First-principles data

HISS predicts that the orthorhombic La4As2TeS (110) surface (space group Imma) (t_film = 15.3 Å) has a work function of 2.67 eV.
PBEsol predicts that the hexagonal Mg4PtPdGe2 (11-20) surface (space group P-6m2) (t_film = 8.8 Å) has a work function of 4.14 eV.
HSE06 predicts that the rhombohedral AgAl6 (11-20) surface (space group R-3m) (t_film = 5.7 Å) has a work function of 4.20 eV.
PBEsol predicts that the orthorhombic MnFe4 (010) surface (space group Fmmm) (t_film = 3.9 Å) (remark: doubtful) has a work function of 4.95 eV.
r²SCAN gives the trigonal SrY2S3 (11-20) surface (space group P-3m1) (t_film = 7.9 Å) a work function of 2.31 eV.
WC predicts that a (110)-cut slab of OsAl (approx. thickness 11 Å, Ir instead of the outermost Os) has a work function of 5.03 eV.
PBEsol predicts that the tetragonal Cu8Ge (100) surface (space group I4/mmm) (t_film = 15.3 Å) has a work function of 4.44 eV.
MGGAC gives the rhombohedral Ca4Se3 (10-11) surface (space group R-3m) (t_film = 10.6 Å) a work function of 4.00 eV.
PBEsol gives the (010) surface of TaTe2Br2 (space group C2/m) (12.5 Å film) a work function of 5.53 eV.
HSE06 gives the (110) surface of Pd7SnP2 (space group Fmmm) (7.9 Å film) a work function of 4.62 eV.
PBEsol predicts that the tetragonal MgMnPd6 (100) surface (space group I4mm) (t_film = 3.9 Å) has a work function of 4.78 eV.
HISS gives the orthorhombic NbMo4 (010) surface (space group Fmmm) (t_film = 6.7 Å) a work function of 4.83 eV.